## GaPS2Se2 [C2]
HSE06 results
remark: doubtful: it includes the strain energy of another functional's geometry
formation energy: -0.42 eV per atom

## Ag$_5$Hf [P4/mmm, tetragonal], biaxially strained by +2% in the (001) plane
PBEsol results
density of states within about 0.2 eV of the Fermi level: 0.554 states/eV per atom
mean in-plane stress, positive in tension: 1.320 GPa

## TlGaS2 [I4/mcm]
HSE06 results
volume: 25.9 Å³ per atom

## La2AsSe [P4/mmm]
optPBE-vdW results
resistivity times mean free path, ρλ (in the basal plane): 21.06 10⁻¹⁶ Ω m²
resistivity times mean free path, ρλ (along c): 21.32 10⁻¹⁶ Ω m²

## L21 Co$_2$MnSi, biaxially strained by -0.5% in the (001) plane
r2SCAN results
remark: without LO-TO splitting
highest zone-center phonon: 331 cm⁻¹

## Cs$_2$LiNaS$_2$ [P$\bar{4}$m2, tetragonal]
PBEsol results
hole mass (harmonic mean over directions): 1.195 m_e
shear modulus (Hill average): 12.41 GPa
Young's modulus (Hill average): 31.69 GPa
elastic constant C11: 41.64 GPa
elastic constant C12: 13.84 GPa

## CdHg$_2$S$_2$SeTeZn [Pm, monoclinic]
PBEsol results
calculated band gap: 0.00 eV

## AgPt$_3$ [P4/mmm, tetragonal]
HSE06 results
calculated band gap: 0.00 eV